Cd1 Mg1 Se6 Zn4 (C2) by PBE+D3 -> orientationally averaged effective hole mass (harmonic average) 0.262 m₀
Al5 Cu1 Pt1 (Cm) by r²SCAN -> DOS near E_F (about ±0.2 eV) 0.306 states/eV per atom
zinc-blende Sn0.5Ge0.5, -3% equibiaxial strain in (001) by GGA-PBEsol -> DOS near E_F (about ±0.2 eV) 0.045 states/eV per atom, strain energy 15.32 meV atom⁻¹, avg. in-plane stress (+ = tension) -2.872 GPa
Ce1 Ga2 Sb1 Ti2 (P4mm), under an applied pressure of 2 GPa by SCAN -> DOS near E_F (about ±0.2 eV) 0.935 states/eV per atom, spin polarization ratio near the Fermi energy 9.58 %, largest on-site spin moment 0.817 μ_B